Simulation summary

Formula; Symmetry; Case; measured; Method; Result
NdDyTe2; R-3m; -; -; r2SCAN+rVV10; "mean surface energy of the equilibrium shape 0.51 J/m²; flatness of the equilibrium shape 1; elongation of the equilibrium shape 1.02; formation energy of a 5 nm particle -1.474 eV per atom"
PtSnS; Pca21; -; -; r2SCAN, quasi-harmonic to first order; "mean linear thermal expansion at 300 K by r2SCAN 8.0 10⁻⁶/K; mean linear thermal expansion from 300 to 1000 K by r2SCAN 8.5 10⁻⁶/K; mean Grüneisen parameter at 300 K by r2SCAN 1.52; thermal pressure coefficient at 300 K by r2SCAN 2.97 MPa/K"
Y4Al4O11; P1; -; -; r²SCAN; net moment 0.00 μB/atom
YPdSi; Pmmn; (031) slab; -; r²SCAN; surface energy 1.44 J/m2
SbSiTe3; R-3; -; -; HSE06+D3; volume 29.8 Å³/atom
Hf4C2O; C2/m; (201) surface; -; r²SCAN; work function 3.59 eV
α-BiAsO4; -; -; density = 7.14 g/cm³ (monoclinic, 298 K); r²SCAN; "density 7.14 g/cm³; energy above competing phases -135 meV/atom; cohesive energy 4.18 eV/atom"
LaTi7O16; Immm; -; -; r2SCANh; energy of formation -3.21 eV/atom